DFT results

## KFeMo2O8 (P-3m1)
r2SCAN+U results
heat of formation: -2.0 eV per atom

## Mg3HgS4 (No. 215)
DFT (r2SCAN) results
heat of formation: -1.3 eV per atom